Calculated properties

Sr2MnO3 (space group Immm), +0.5% uniaxial strain along [010] by SevenNet-0 (machine-learned potential) -> total energy per atom referenced to zero strain 0.139 meV per atom, σ (uniaxial, tension positive) 0.565 GPa
Rh<sub>4</sub>AgLi (space group #47), [010], [001] shear strain component = +3.6% by MACE-MPA-0 (machine-learned potential) -> total energy per atom referenced to zero strain 4.205 meV per atom, shear component of the stress tensor 2.610 GPa
GaAl<sub>2</sub>As<sub>2</sub>Sb (space group #119), ε_[100] = +2.25%, uniaxial by PET-OMat-S (machine-learned potential) -> total energy per atom referenced to zero strain 3.547 meV per atom, σ (uniaxial, tension positive) 1.937 GPa
β-PbO2 (space group P42/mnm), +1% biaxial strain in the (110) plane by SG4 -> total energy per atom referenced to zero strain 2.755 meV per atom, mean in-plane normal stress in the tension-positive convention 3.379 GPa
ZrNbSn (space group #139), biaxial ε<sub>∥</sub> = +1%, (110) plane by MACE-MPA-0 (machine-learned potential) -> total energy per atom referenced to zero strain 4.428 meV per atom, mean in-plane normal stress in the tension-positive convention 3.236 GPa
Ag<sub>2</sub>HgGeTe<sub>4</sub> (space group #82), biaxial ε<sub>∥</sub> = +1.5%, (001) plane by r²SCAN -> total energy per atom referenced to zero strain 1.634 meV per atom, mean in-plane normal stress in the tension-positive convention 0.532 GPa
InGaB<sub>2</sub>N<sub>4</sub> (space group #38), ε_[010] = +3.6%, uniaxial by r²SCAN -> total energy per atom referenced to zero strain 10.37 meV per atom, σ (uniaxial, tension positive) 9.281 GPa
Lu<sub>2</sub>BiSbO<sub>6</sub> (space group #146), (0001) biaxial strain, ε<sub>∥</sub> = +1%, ε<sub>⊥</sub> = 0 by r²SCAN (remark: doubtful) -> total energy per atom referenced to zero strain 1.787 meV per atom, mean in-plane normal stress in the tension-positive convention 2.037 GPa
Li2MgHgF6 (space group R3), +3% uniaxial strain along [0001] by GGA-PBEsol -> total energy per atom referenced to zero strain 1.756 meV per atom, σ (uniaxial, tension positive) 1.645 GPa
Ba2Ta2O7 (space group Imma), +1.2% shear strain between [001] and [010] by r²SCAN -> total energy per atom referenced to zero strain 0.670 meV per atom, shear component of the stress tensor 1.207 GPa
Cu2HgSiSeS2Te (space group Cm), -0.5% uniaxial strain along [100] by SevenNet-l3i5 (machine-learned potential) -> total energy per atom referenced to zero strain 0.134 meV per atom, σ (uniaxial, tension positive) -0.375 GPa
Ni2In-type MnCoGe, ε_[11-20] = +3%, uniaxial by SevenNet-0 (machine-learned potential) -> total energy per atom referenced to zero strain 6.158 meV per atom, σ (uniaxial, tension positive) 5.297 GPa
MgCd<sub>2</sub>Se<sub>3</sub> (space group #36), biaxial ε<sub>∥</sub> = +1%, (001) plane by PET-OMAD-S (machine-learned potential) -> total energy per atom referenced to zero strain 1.251 meV per atom, mean in-plane normal stress in the tension-positive convention 0.741 GPa
digallium pentatelluride (space group #87), ε_[001] = -1.2%, uniaxial by PET-OMAD-S (machine-learned potential) -> total energy per atom referenced to zero strain 0.847 meV per atom, σ (uniaxial, tension positive) -0.750 GPa
CsIrTe<sub>2</sub> (space group #166), ε_[0001] = +0.75%, uniaxial by r²SCAN -> total energy per atom referenced to zero strain 0.273 meV per atom, σ (uniaxial, tension positive) 0.376 GPa
InGa<sub>3</sub>P<sub>3</sub>As (space group #38), ε_[001] = -1%, uniaxial by r²SCAN -> total energy per atom referenced to zero strain 0.599 meV per atom, σ (uniaxial, tension positive) -0.856 GPa
MgIn<sub>2</sub>GeN<sub>4</sub> (space group #121), biaxial ε<sub>∥</sub> = -0.5%, (100) plane by MS1 -> total energy per atom referenced to zero strain 0.573 meV per atom, mean in-plane normal stress in the tension-positive convention -0.993 GPa
Mg<sub>5</sub>SeTe<sub>4</sub> (space group #119), biaxial ε<sub>∥</sub> = -1%, (001) plane by r²SCAN -> total energy per atom referenced to zero strain 0.801 meV per atom, mean in-plane normal stress in the tension-positive convention -0.404 GPa
InAl<sub>5</sub>N<sub>4</sub>As<sub>2</sub> (space group #146), biaxial ε<sub>∥</sub> = +2.4%, (0001) plane by LDA -> total energy per atom referenced to zero strain 13.79 meV per atom, mean in-plane normal stress in the tension-positive convention 5.789 GPa
NaZn<sub>2</sub>GaO<sub>4</sub> (space group #121), biaxial ε<sub>∥</sub> = +2%, (110) plane by r²SCAN -> total energy per atom referenced to zero strain 4.819 meV per atom, mean in-plane normal stress in the tension-positive convention 3.218 GPa
PbSnSeS (space group #25), biaxial ε<sub>∥</sub> = +3%, (100) plane by AM05 -> total energy per atom referenced to zero strain 12.04 meV per atom, mean in-plane normal stress in the tension-positive convention 2.322 GPa
CaCdAsH (space group #186), ε_[11-20] = +1%, uniaxial by GGA-PBEsol -> total energy per atom referenced to zero strain 0.511 meV per atom, σ (uniaxial, tension positive) 0.839 GPa
NiPt<sub>2</sub>Au<sub>9</sub> (space group #12), biaxial ε<sub>∥</sub> = -1.5%, (001) plane by PET-OMat-S (machine-learned potential) -> total energy per atom referenced to zero strain 3.957 meV per atom, mean in-plane normal stress in the tension-positive convention -2.661 GPa
AgLi<sub>2</sub>LaP<sub>2</sub> (space group #164), ε_[0001] = +3%, uniaxial by PBEsol+D3(BJ) -> total energy per atom referenced to zero strain 6.412 meV per atom, σ (uniaxial, tension positive) 4.025 GPa